InS6Sc3 [Cmc21] by DFT (PBEsol) => harmonic average of the effective mass of holes over crystal directions 0.609 m_e
C2CuN3 [Cmcm] by r2SCAN+D3(BJ) (remark: doubtful) => harmonic average of the effective mass of holes over crystal directions 1.006 m_e
Nb2O6Sr [P-31m], (0001)-plane biaxial strain: -0.8% by r2SCAN meta-GGA (remark: doubtful) => harmonic average of the effective mass of holes over crystal directions 3.796 m_e
Bi2Ge2O7 [Fd-3m], uniaxial strain ∥ [001]: +1.2% by r2SCAN meta-GGA (remark: doubtful) => harmonic average of the effective mass of holes over crystal directions 2.582 m_e
Ga2MgN4Sn [Pmm2] by mBJ (remark: doubtful) => harmonic average of the effective mass of holes over crystal directions 1.428 m_e
ZnIn4P4Te [R3m] by DFT (PBEsol) => harmonic average of the effective mass of holes over crystal directions 0.132 m_e
Al2Ba2O5 [P4/mmm] by vdW-DF2 => harmonic average of the effective mass of holes over crystal directions 1.129 m_e
F2H2OV2 [C2/c], under +3.6% shear between [010] and [001] by DFT (PBEsol) (remark: doubtful) => harmonic average of the effective mass of holes over crystal directions 5.154 m_e
C10H8Br2Cl2N2Pd [P-1], under 1 GPa pressure by r2SCAN+D3(BJ) (remark: doubtful) => harmonic average of the effective mass of holes over crystal directions 3.245 m_e
BaCuScSe3 [Cmcm], uniaxial strain ∥ [100]: -1.5% by DFT (PBEsol) => harmonic average of the effective mass of holes over crystal directions 0.374 m_e, strain energy per atom 1.641 meV atom⁻¹, axial stress under uniaxial loading (tensile positive) -1.474 GPa
InN5Sc4 [I4/m] by r2SCAN meta-GGA => harmonic average of the effective mass of holes over crystal directions 0.452 m_e
Pb2CdS2Se [Imm2], +1.5% shear strain between [001] and [100] by DFT (PBEsol) => harmonic average of the effective mass of holes over crystal directions 0.212 m_e, strain energy per atom 0.622 meV atom⁻¹, shear stress 0.540 GPa
CdF6Zr [Cmme] by WC => harmonic average of the effective mass of holes over crystal directions 2.387 m_e
O6Pb2TiZr [P4/mmm] by DFT (PBEsol) => harmonic average of the effective mass of holes over crystal directions 0.433 m_e
BaFeLaO6Sn [Pc] by DFT (PBEsol) (remark: not the ground state; doubtful) => harmonic average of the effective mass of holes over crystal directions 1.441 m_e
H7NSSi2 [Cc], (001)-plane biaxial strain: +0.75% by DFT-LDA (remark: doubtful) => harmonic average of the effective mass of holes over crystal directions 1.708 m_e